Simulation summary

low-density amorphous InGaZnO4 (5.53 g/cm³), Ga atom (bonded to 4 O; 4.00 Å from the defect) at interstitial H (charge +1; as a hydroxyl; nearest metals Ga at 2.4 Å, In at 2.7 Å, Ga at 2.8 Å, Zn at 2.9 Å and Ga at 2.9 Å); r²SCAN (remark: not checked against measurements; a learned potential made the glass; without the cell's charged background, about 0.2 eV higher per unit of positive charge; with the core hole its sign may differ); initial-state Ga 1s binding-energy shift (relative to its element's mean in the defect-free film): 0.31 eV; initial-state Ga 1s binding-energy shift (relative to the same atom without the defect): 0.02 eV